First-principles data

Q: What does r2SCAN give for YAgPd6O8 (space group Pm-3)?
A: The percentage of solar radiation absorbed by an opaque slab is 62 %, the fraction of daylight transmitted by a 10-nm-thick film is 44 % and the mean imaginary dielectric constant ε₂ due to interband transitions at wavelengths of 800 to 2500 nm is 9.9.

Q: What does r2SCAN give for the Sr-Sn compound Sr5Sn3 (space group I4/mcm)?
A: The percentage of solar radiation absorbed by an opaque slab is 56 %, the fraction of daylight transmitted by a 10-nm-thick film is 21 %, the width of the hyperbolic frequency range is 0.00 eV and the mean imaginary dielectric constant ε₂ due to interband transitions at wavelengths of 800 to 2500 nm is 7.9.